First-principles data

HSE06 on r2SCAN geometries predicts that an O atom (bonded to 1 Ga and 2 Zn at 1.83 to 2.04 Å) in underdense amorphous InGaZnO4 of density 5.24 g/cm³ (defect-free quenched configuration #6) (remark: such values missed their lab check; a learned potential made the glass; the sign means little, as η is near 1) has a ¹⁷O quadrupole coupling C_Q (eQV_zz/h) of 4.59 MHz.